Calculated properties

gaseous Fe(dmamp)3, dmamp: 1-dimethylamino-2-methyl-2-propoxo by ωB97M(2)//PBE0-D3(BJ) => energy of the quartet relative to the sextet 28.8 kJ/mol
gaseous Fe(OAc)3 by r²SCAN-D4//PBE0-D3(BJ) => energy of the quartet relative to the sextet 74.9 kJ/mol, energy of the doublet relative to the sextet 46.8 kJ/mol
gaseous Mn(hfac)2, hfac: hexafluoroacetylacetonato by PBE0-D3(BJ) => energy of the quartet relative to the sextet 77.1 kJ/mol
gaseous Fe(dmae)3, dmae: 2-dimethylaminoethoxo by ωB97M-V//PBE0-D3(BJ) => energy of the quartet relative to the sextet 47.9 kJ/mol